Relaxed structures from a DFT study of interstitial Pt in Al7BN8 (Cm)

They can include metastable forms and reference structures, such as a clean host or a free molecule. Learned potentials proposed many of the starting structures, and made any amorphous part.

A periodic cell (Al42B6N48Pt, charge +1, atomic moments summing to 0.8 μB), relaxed in r2SCAN with forces of up to 0.26 eV/Å left:
97
Lattice="9.7657 0 0.0055 4.8829 -9.1373 0.0027 -0.0177 0 -10.5579" pbc="T T T"
N 3.162 -0.001 -10.552
Al 9.897 -9.11 -10.532
Al 5.015 -6.119 -10.536
N 12.928 -6.092 -10.547
Al 4.911 -3.045 -10.543
N 8.048 -3.046 -10.523
Al 7.376 -4.696 -9.805
Al 7.376 -1.397 -9.804
Al 2.561 -4.586 -9.691
N 10.479 -4.597 -9.711
Al 2.561 -1.507 -9.691
N 10.479 -1.494 -9.711
Al 7.397 -7.673 -9.635
N 5.511 -7.647 -9.617
N 10.395 -7.58 -9.613
Al 12.28 -7.556 -9.632
N 5.51 -4.554 -9.615
N 5.51 -1.535 -9.613
N 8.165 -5.091 -8.163
N 8.165 -1.004 -8.16
Pt 8.021 -3.046 -7.977
Al 9.992 -4.726 -7.949
Al 9.991 -1.364 -7.949
N 7.944 -7.865 -7.778
Al 4.96 -7.589 -7.847
Al 9.842 -7.64 -7.843
N 12.827 -7.366 -7.775
N 3.027 -4.651 -7.806
Al 4.94 -4.599 -7.835
Al 4.94 -1.491 -7.834
N 3.027 -1.439 -7.803
N 5.77 -9.09 -6.98
Al 12.279 -8.985 -6.989
Al 7.397 -6.245 -6.994
N 5.565 -6.078 -6.975
N 10.653 -6.137 -6.976
B 12.251 -6.095 -6.973
Al 2.466 -3.046 -6.99
N 10.299 -3.046 -7.033
B 2.488 -0.001 -6.982
N 5.565 -0.012 -6.973
N 5.597 -3.044 -6.816
B 6.998 -3.046 -6.36
N 12.763 -6.074 -5.382
N 2.998 -0.021 -5.386
Al 5 -9.131 -5.258
Al 4.882 -6.091 -5.26
N 8.002 -6.089 -5.259
Al 9.883 -6.097 -5.255
Al 4.882 -0.001 -5.258
N 8.002 -0.003 -5.258
N 3.025 -3.046 -5.237
Al 9.723 -3.046 -5.244
Al 4.854 -3.046 -5.083
N 7.767 -3.046 -5.129
N 5.504 -7.592 -4.363
Al 7.381 -7.609 -4.375
N 10.387 -7.636 -4.361
Al 12.264 -7.621 -4.371
N 10.346 -4.547 -4.362
N 10.345 -1.544 -4.361
Al 2.456 -4.555 -4.348
N 5.461 -4.605 -4.305
Al 2.455 -1.537 -4.348
N 5.461 -1.487 -4.304
Al 7.331 -4.685 -4.25
Al 7.331 -1.407 -4.249
N 12.812 -7.722 -2.554
Al 4.96 -7.623 -2.59
Al 9.844 -7.605 -2.587
N 7.93 -7.509 -2.558
Al 9.847 -4.588 -2.57
Al 9.848 -1.503 -2.569
N 7.935 -4.721 -2.48
Al 4.945 -4.572 -2.528
N 3.038 -4.438 -2.521
N 3.036 -1.656 -2.521
Al 4.944 -1.519 -2.527
N 7.935 -1.372 -2.479
N 10.608 -3.045 -1.76
N 5.564 -9.126 -1.732
Al 7.398 -9.135 -1.707
N 10.6 -9.12 -1.727
B 12.249 -9.076 -1.728
B 7.367 -6.155 -1.732
N 5.718 -6.107 -1.731
N 10.447 -6.102 -1.73
Al 12.281 -6.095 -1.705
B 2.477 -3.047 -1.737
N 5.571 -3.045 -1.701
Al 7.408 -3.046 -1.715
N 12.775 -9.047 -0.225
N 7.892 -6.184 -0.229
N 3.05 -3.046 -0.152
Al 4.915 -9.129 -0.015
Al 9.798 -6.101 -0.013
Al 9.977 -3.046 0.002

A periodic cell (Al42B6N48Pt, charge +3, atomic moments summing to 0.9 μB), relaxed in r2SCAN with forces of up to 0.18 eV/Å left:
97
Lattice="9.7657 0 0.0055 4.8829 -9.1373 0.0027 -0.0177 0 -10.5579" pbc="T T T"
N 7.982 -9.095 -10.552
Al 9.707 -6.084 -10.527
N 12.864 -6.134 -10.549
Al 9.707 -0.009 -10.526
Al 2.611 -4.543 -9.831
Al 2.613 -1.548 -9.83
Al 7.239 -4.552 -9.729
N 5.391 -4.541 -9.703
N 5.389 -1.55 -9.702
Al 7.238 -1.541 -9.729
N 5.453 -7.656 -9.605
Al 7.334 -7.637 -9.628
N 10.337 -7.572 -9.602
Al 12.217 -7.594 -9.625
N 10.411 -4.553 -9.604
N 10.412 -1.539 -9.603
Pt 9.127 -3.045 -8.483
N 2.998 -4.533 -8.001
N 2.998 -1.555 -7.998
Al 4.885 -4.575 -7.918
Al 4.886 -1.516 -7.917
Al 9.803 -7.668 -7.841
Al 4.92 -7.56 -7.845
Al 10.903 -4.716 -7.773
N 7.646 -4.317 -7.83
N 7.644 -1.776 -7.831
Al 1.136 -1.374 -7.779
N 7.903 -7.642 -7.729
N 12.786 -7.589 -7.726
N 5.505 -6.041 -7.014
Al 7.359 -5.968 -6.97
N 5.489 -3.045 -6.987
B 7.071 -3.047 -6.969
Al 7.359 -0.125 -6.968
N 5.506 -0.049 -7.013
N 5.795 -8.944 -6.903
N 10.679 -6.283 -6.901
Al 2.803 -3.045 -6.947
N 10.66 -3.045 -6.874
B 7.282 -8.637 -6.723
B 12.163 -6.596 -6.72
N 7.869 -9.04 -5.378
N 12.751 -6.192 -5.377
N 7.797 -3.046 -5.418
Al 9.773 -9.129 -5.268
Al 4.89 -6.101 -5.271
N 7.987 -6.067 -5.256
Al 9.723 -3.046 -5.278
N 7.988 -0.025 -5.256
Al 4.959 -9.114 -5.209
Al 9.841 -6.114 -5.208
N 3.146 -3.045 -5.192
Al 4.998 -3.046 -5.186
Al 2.466 -4.561 -4.377
N 5.481 -4.613 -4.358
Al 7.348 -4.588 -4.357
N 10.355 -4.558 -4.384
Al 2.465 -1.531 -4.376
N 5.481 -1.478 -4.357
Al 7.348 -1.504 -4.357
N 10.354 -1.533 -4.383
Al 12.234 -7.712 -4.293
N 5.48 -7.585 -4.322
N 10.362 -7.642 -4.32
Al 7.352 -7.518 -4.296
Al 4.938 -4.58 -2.595
Al 9.816 -4.599 -2.611
N 3.023 -4.477 -2.563
N 3.022 -1.617 -2.562
Al 4.937 -1.511 -2.595
Al 9.817 -1.492 -2.61
N 12.788 -7.77 -2.49
Al 4.935 -7.633 -2.549
Al 9.818 -7.596 -2.547
N 7.906 -7.461 -2.493
N 7.908 -4.704 -2.527
N 7.909 -1.389 -2.526
B 2.47 -3.047 -1.837
N 5.539 -3.045 -1.781
Al 7.365 -3.047 -1.778
N 10.599 -3.045 -1.844
Al 7.357 -9.117 -1.719
N 10.578 -9.128 -1.731
B 12.2 -9.136 -1.724
N 5.696 -6.099 -1.734
B 7.317 -6.096 -1.727
N 10.401 -6.073 -1.68
Al 12.24 -6.114 -1.717
N 0.634 -0.017 -1.685
N 2.988 -3.046 -0.307
Al 9.96 -3.046 -0.154
N 7.837 -6.085 -0.092
Al 4.874 -3.046 -0.096
N 7.837 -0.009 -0.091
Al 9.871 -9.099 -0.001
Al 4.988 -6.13 -0.004
N 8.002 -3.046 -0.037

A periodic cell (Al42B6N48Pt, charge +2), relaxed in r2SCAN with forces of up to 0.26 eV/Å left:
97
Lattice="9.7657 0 0.0055 4.8829 -9.1373 0.0027 -0.0177 0 -10.5579" pbc="T T T"
Al 4.847 -3.034 -10.55
Al 4.979 -6.105 -10.547
N 12.86 -6.109 -10.489
N 7.977 -3.079 -10.534
Al 9.839 -3.026 -10.55
N 3.134 -0.01 -10.538
Al 4.993 -0.029 -10.545
Al 12.238 -7.702 -9.766
Al 2.417 -4.537 -9.796
N 5.555 -7.645 -9.723
Al 7.401 -7.639 -9.704
Al 7.307 -4.568 -9.682
Al 7.345 -1.599 -9.651
N 10.363 -7.596 -9.64
N 5.433 -4.56 -9.631
N 10.316 -4.585 -9.641
N 5.472 -1.556 -9.614
Al 2.455 -1.467 -9.642
N 10.335 -1.5 -9.61
N 13.013 -8.17 -8.166
Al 5.073 -7.817 -7.995
N 2.93 -4.413 -7.953
Al 9.793 -7.666 -7.898
Al 4.883 -4.546 -7.878
Al 9.648 -4.449 -7.925
Al 4.916 -1.525 -7.858
Al 9.775 -1.542 -7.851
N 7.872 -7.727 -7.802
N 7.777 -4.535 -7.793
N 7.868 -1.851 -7.793
N 3.023 -1.344 -7.792
B 11.899 -5.434 -7.367
N 10.585 -6 -7.056
N 10.416 -9.136 -6.996
N 5.237 -6.177 -6.951
N 5.642 -3.074 -6.995
B 7.278 -3.11 -6.993
N 10.364 -3.055 -6.987
Al 7.349 -0.263 -7.027
N 0.872 -0.064 -6.99
B 2.466 -0.039 -6.976
Al 7.307 -6.158 -6.949
Al 2.424 -2.88 -6.945
Pt 12.866 -6.902 -6.569
N 7.843 -3.059 -5.41
N 3.002 -0.012 -5.397
N 12.899 -9.105 -5.279
N 7.986 -6.102 -5.253
Al 9.731 -3.041 -5.261
Al 4.882 -0.002 -5.269
Al 9.869 -6.072 -5.197
N 3.101 -3.061 -5.247
Al 4.988 -3.046 -5.233
Al 0.163 -0.004 -5.247
Al 4.959 -6.081 -5.018
N 12.896 -6.082 -4.699
N 10.376 -1.56 -4.358
N 5.497 -1.491 -4.364
Al 7.368 -1.522 -4.36
N 5.563 -7.644 -4.305
Al 7.417 -7.62 -4.327
N 10.367 -7.633 -4.345
Al 7.401 -4.584 -4.332
N 5.55 -4.533 -4.304
N 10.352 -4.53 -4.335
Al 2.493 -1.543 -4.344
Al 2.464 -4.459 -4.204
Al 12.231 -7.723 -4.135
Al 4.957 -1.535 -2.576
Al 9.837 -1.527 -2.58
N 7.926 -1.437 -2.551
Al 4.977 -7.659 -2.538
Al 9.824 -7.612 -2.543
N 7.932 -7.499 -2.499
N 7.925 -4.718 -2.503
Al 9.828 -4.581 -2.543
Al 4.954 -4.533 -2.538
N 3.043 -1.647 -2.527
N 12.821 -7.823 -2.394
N 3.037 -4.383 -2.414
N 5.692 -6.088 -1.74
B 7.338 -6.083 -1.718
N 10.446 -6.097 -1.711
Al 12.285 -6.104 -1.693
Al 7.378 -3.06 -1.709
B 2.462 -3.019 -1.693
N 5.545 -3.03 -1.69
N 10.58 -3.045 -1.723
N 0.672 -0.037 -1.711
Al 2.504 -0.016 -1.7
N 5.703 -0.012 -1.737
B 7.35 -0.048 -1.694
N 7.856 -0.099 -0.185
N 7.869 -6.088 -0.141
N 2.966 -2.994 -0.13
Al 9.754 -6.094 -0.01
Al 9.753 -0.023 -0.013

A periodic cell (Al42B6N48Pt, charge +2, atomic moments summing to 1.6 μB), relaxed in r2SCAN with forces of up to 0.25 eV/Å left:
97
Lattice="9.7657 0 0.0055 4.8829 -9.1373 0.0027 -0.0177 0 -10.5579" pbc="T T T"
Al 9.873 -9.118 -10.532
Al 4.989 -6.128 -10.536
N 12.905 -6.097 -10.544
Al 4.876 -3.053 -10.547
N 8.023 -3.054 -10.513
N 3.139 -0.013 -10.549
Al 7.327 -4.704 -9.826
Al 7.328 -1.405 -9.825
Al 2.537 -4.597 -9.686
N 10.439 -4.61 -9.688
Al 2.538 -1.514 -9.686
N 10.44 -1.499 -9.688
N 5.497 -7.653 -9.613
Al 7.379 -7.689 -9.637
N 10.379 -7.592 -9.61
Al 12.262 -7.558 -9.634
N 5.48 -4.561 -9.615
N 5.481 -1.546 -9.614
N 8.123 -5.036 -8.132
N 8.125 -1.074 -8.129
Pt 8.068 -3.055 -8.045
Al 10.032 -4.724 -7.909
Al 10.032 -1.382 -7.909
N 7.937 -7.868 -7.777
Al 9.838 -7.661 -7.843
Al 4.955 -7.585 -7.847
N 12.82 -7.381 -7.775
N 3.004 -4.663 -7.801
Al 4.917 -4.609 -7.839
Al 4.918 -1.501 -7.838
N 3.007 -1.45 -7.801
N 5.754 -9.081 -6.968
B 7.362 -9.132 -6.962
Al 12.274 -8.974 -6.972
Al 7.391 -6.275 -6.974
N 10.636 -6.162 -6.966
N 5.564 -6.076 -6.976
B 12.244 -6.114 -6.961
Al 2.47 -3.055 -6.976
N 10.305 -3.054 -7.007
N 5.564 -0.032 -6.975
N 5.598 -3.054 -6.828
B 6.987 -3.055 -6.383
N 12.753 -6.087 -5.386
N 2.989 -0.024 -5.392
Al 4.876 -6.097 -5.254
N 7.997 -6.096 -5.254
Al 4.877 -0.013 -5.253
N 7.997 -0.013 -5.254
Al 4.994 -9.133 -5.241
Al 9.877 -6.112 -5.238
N 3.026 -3.055 -5.23
N 7.763 -3.055 -5.169
Al 9.725 -3.054 -5.224
Al 4.853 -3.054 -5.081
N 10.379 -7.651 -4.353
N 5.497 -7.594 -4.355
Al 7.373 -7.616 -4.363
Al 12.255 -7.631 -4.36
N 10.337 -4.559 -4.354
N 10.337 -1.548 -4.354
Al 2.449 -4.564 -4.344
N 5.455 -4.611 -4.304
Al 2.448 -1.546 -4.344
N 5.456 -1.498 -4.303
Al 7.322 -1.419 -4.25
Al 7.322 -4.691 -4.25
Al 4.952 -7.63 -2.581
Al 9.835 -7.617 -2.579
Al 9.835 -4.597 -2.563
Al 9.836 -1.512 -2.563
N 12.802 -7.735 -2.545
N 7.921 -7.514 -2.547
N 7.921 -4.727 -2.475
Al 4.931 -4.58 -2.527
N 3.024 -4.446 -2.518
N 3.023 -1.665 -2.519
Al 4.931 -1.528 -2.526
N 7.922 -1.385 -2.475
N 10.591 -3.054 -1.753
N 5.552 -9.136 -1.727
N 10.591 -9.132 -1.72
B 12.235 -9.087 -1.725
B 7.351 -6.16 -1.728
N 5.708 -6.112 -1.723
N 10.434 -6.11 -1.725
Al 12.268 -6.103 -1.705
B 2.461 -3.057 -1.736
N 5.553 -3.054 -1.695
Al 7.387 -3.055 -1.72
Al 2.502 -0.008 -1.71
N 12.766 -9.056 -0.208
N 7.883 -6.191 -0.211
N 3.015 -3.055 -0.144
Al 4.904 -9.13 -0.016
Al 9.787 -6.117 -0.014
Al 9.96 -3.054 0.002

A periodic cell (Al105B15N120Pt, charge +2), relaxed in r2SCAN:
241
Lattice="9.7746 -9.1373 5.2844 -9.7746 -9.1373 -5.2844 4.8652 -9.1373 -10.5552" pbc="T T T"
N -1.933 -20.068 -13.29
Al -0.03 -19.847 -13.155
Al 0.071 -22.904 -13.132
Al -4.866 -16.665 -13.131
Al 0.068 -16.748 -13.104
Al 0.066 -13.685 -13.134
N -1.869 -16.804 -12.983
N 0.766 -21.344 -12.294
N 0.572 -18.315 -12.288
N -4.24 -15.184 -12.254
N 0.804 -15.218 -12.274
Al -2.406 -15.106 -12.216
B -2.515 -17.76 -11.986
N 2.937 -21.317 -10.67
N 2.982 -15.244 -10.729
N -1.905 -12.169 -10.67
N -1.919 -18.165 -10.644
Al -0.014 -12.179 -10.553
N 3.16 -12.165 -10.586
N 3.117 -24.358 -10.525
Al 0.108 -21.322 -10.531
Al 4.842 -21.32 -10.531
N 3.094 -18.278 -10.539
Al -0.004 -18.242 -10.545
Al -4.913 -15.197 -10.541
N -1.752 -15.181 -10.499
Al 0.129 -15.197 -10.51
Al 2.436 -10.579 -9.926
Al 2.528 -13.705 -9.72
N 5.59 -13.744 -9.707
N 5.594 -10.637 -9.664
N 5.473 -25.927 -9.601
Al 2.466 -22.87 -9.635
N 5.472 -22.817 -9.617
N 0.563 -19.76 -9.644
Al 2.458 -19.763 -9.638
N 5.469 -19.822 -9.624
N 0.615 -16.751 -9.627
Al 2.496 -16.777 -9.645
N -4.294 -16.702 -9.617
N 5.475 -16.726 -9.625
Al -2.413 -16.628 -9.561
N -4.268 -13.715 -9.633
Al -2.397 -13.691 -9.616
N 0.649 -13.648 -9.595
N 0.592 -10.67 -9.643
N 2.932 -10.072 -8.215
N 3.283 -13.913 -7.991
Al 0.043 -19.796 -7.857
Al 9.837 -19.81 -7.855
Al 9.838 -16.764 -7.86
Al 5.151 -13.91 -7.942
Al -4.818 -13.692 -7.866
Al -4.816 -10.671 -7.862
Al 5.942 -10.558 -7.852
N 3.015 -22.92 -7.793
Al 4.928 -22.821 -7.842
N 7.925 -22.681 -7.791
N 7.918 -19.933 -7.787
Al 4.932 -19.797 -7.848
N 3.015 -19.67 -7.802
N 3.03 -16.925 -7.793
Al 4.942 -16.819 -7.848
Al 0.084 -16.729 -7.843
N 7.929 -16.686 -7.79
N -1.837 -16.6 -7.767
N 7.917 -13.991 -7.811
N -1.822 -13.806 -7.78
Al 0.078 -13.721 -7.829
Pt 3.573 -11.756 -7.791
N -6.726 -10.783 -7.816
Al 0.081 -10.598 -7.849
N -1.827 -10.534 -7.784
N 3.018 -7.335 -7.78
B -7.292 -12.222 -7.054
N 0.634 -21.302 -6.999
Al 2.472 -21.295 -6.976
N 5.704 -21.31 -7.003
B 7.336 -21.294 -6.995
N 10.435 -21.317 -6.978
N 0.81 -18.271 -7.018
B 2.446 -18.287 -7.006
N 5.536 -18.306 -6.979
Al 7.372 -18.306 -6.968
N 10.583 -18.279 -7.017
Al 2.529 -15.294 -6.971
N 5.759 -15.341 -6.972
B 7.37 -15.348 -6.985
N 10.42 -15.263 -6.973
N -4.055 -15.218 -7.018
B -2.428 -15.217 -6.972
N 0.685 -15.213 -6.972
Al 7.451 -12.421 -6.984
N 5.513 -12.273 -6.997
N -4.209 -12.184 -7.018
Al -2.381 -12.17 -6.972
N -4.066 -9.14 -7.011
B -2.447 -9.127 -6.984
N 0.608 -9.094 -6.95
N 5.796 -8.972 -6.912
Al 2.42 -8.882 -6.934
N 0.78 -12.17 -6.829
B 2.169 -12.142 -6.402
N 12.762 -18.199 -5.543
N -6.729 -12.258 -5.525
N 2.978 -18.278 -5.4
N 7.871 -15.252 -5.374
N -1.912 -15.219 -5.399
N -1.95 -9.134 -5.378
N 2.965 -6.07 -5.39
N 3.133 -21.311 -5.26
Al 0.127 -18.276 -5.259
Al 4.876 -18.286 -5.266
Al 9.86 -18.254 -5.264
Al -0.017 -15.239 -5.263
Al 9.765 -15.242 -5.256
Al -4.846 -12.21 -5.308
N 7.981 -12.188 -5.26
Al -9.758 -9.142 -5.285
N -6.618 -9.121 -5.262
Al -4.745 -9.127 -5.257
Al 0.108 -6.079 -5.256
Al 5.008 -21.309 -5.249
N 8 -18.273 -5.241
N 3.122 -15.218 -5.229
Al 5.004 -15.25 -5.238
N -1.828 -12.179 -5.214
Al 4.842 -12.199 -5.224
Al -0.063 -9.117 -5.241
N 3.09 -9.127 -5.241
Al 4.956 -9.11 -5.209
Al -0.001 -12.183 -5.095
N 2.871 -12.201 -5.121
Al -7.153 -10.73 -4.575
N 0.615 -19.821 -4.369
Al 2.492 -19.826 -4.369
Al -2.391 -16.786 -4.388
N 0.617 -16.73 -4.356
Al 2.496 -16.741 -4.358
Al 12.261 -16.721 -4.363
N -4.294 -13.705 -4.356
N -4.317 -10.693 -4.364
N 5.465 -10.678 -4.372
Al 7.354 -10.677 -4.374
Al -2.419 -7.571 -4.357
N 0.6 -4.532 -4.37
Al 2.478 -4.521 -4.378
N 5.505 -19.772 -4.345
Al 7.38 -19.763 -4.347
N 5.481 -16.787 -4.337
Al 7.359 -16.794 -4.346
N 10.384 -16.74 -4.334
N 0.555 -13.753 -4.297
Al -2.419 -13.694 -4.341
N 5.475 -13.69 -4.345
Al 7.366 -13.695 -4.342
N 10.358 -13.729 -4.347
Al -2.445 -10.68 -4.335
N 0.55 -10.609 -4.302
Al -7.286 -7.656 -4.341
N -4.304 -7.582 -4.332
N 0.593 -7.627 -4.348
Al 2.47 -7.605 -4.335
Al 2.424 -13.83 -4.223
Al 2.417 -10.545 -4.236
N -1.842 -16.855 -2.569
Al 0.074 -16.768 -2.58
Al 4.949 -16.744 -2.561
Al 9.805 -16.73 -2.568
Al 4.943 -13.727 -2.551
Al 9.821 -13.677 -2.568
Al 4.948 -10.644 -2.56
Al 0.048 -7.609 -2.572
Al 4.941 -7.613 -2.555
Al 0.074 -4.583 -2.595
N 3.042 -4.462 -2.556
N 7.902 -16.873 -2.505
N 3.034 -16.622 -2.508
Al 0.031 -13.711 -2.519
N -1.877 -13.583 -2.5
N 7.902 -13.578 -2.514
N -1.886 -10.795 -2.502
N 7.899 -10.772 -2.541
Al 0.022 -10.662 -2.521
N 3.029 -10.52 -2.465
N 3.032 -7.748 -2.512
N -1.876 -7.51 -2.523
N -1.843 -4.708 -2.545
N 3.024 -13.855 -2.446
Al -2.363 -3.054 -1.765
N 0.842 -3.052 -1.763
N 0.671 -18.279 -1.718
Al 2.507 -18.269 -1.714
Al -2.385 -15.244 -1.696
N 0.813 -15.243 -1.707
B 2.444 -15.24 -1.673
N 5.53 -15.234 -1.692
Al 7.368 -15.227 -1.689
N 10.572 -15.2 -1.726
B 12.218 -15.157 -1.722
B -2.46 -12.193 -1.705
N 0.636 -12.184 -1.695
Al 2.478 -12.184 -1.669
N 5.688 -12.182 -1.735
B 7.319 -12.184 -1.717
Al -2.432 -9.155 -1.702
N 0.807 -9.132 -1.714
B 2.446 -9.136 -1.678
N 5.54 -9.13 -1.713
Al 7.381 -9.129 -1.7
B -2.423 -6.104 -1.729
N 0.66 -6.098 -1.738
Al 2.497 -6.099 -1.718
N 2.966 -15.242 -0.075
N 7.853 -12.18 -0.136
N 2.975 -9.145 -0.105
Al 0.125 -15.232 0.045
Al 4.865 -15.226 0.023
N 8.007 -15.233 0.03
N 3.128 -12.185 0.042
Al 5.004 -12.183 0.032
Al 9.754 -12.173 0.001
Al 0.111 -9.138 0.035
Al 4.876 -9.143 0.007
N 8.026 -9.137 0.014
Al 0.02 -6.101 -0.025
N 3.16 -6.141 -0.004
Al 5.025 -6.117 0.015
Al 0.188 -3.048 -0.002
Al 2.488 -13.669 0.931
N 5.496 -13.729 0.928
Al 7.377 -13.735 0.903
Al 2.488 -10.696 0.929
N 5.498 -10.637 0.921
Al 7.379 -10.626 0.897
N 5.508 -7.651 0.919
Al 2.499 -7.6 0.921
Al 2.584 -4.632 0.853
Al 9.858 -10.651 2.689
N 7.941 -10.537 2.723
B 7.37 -9.088 3.508
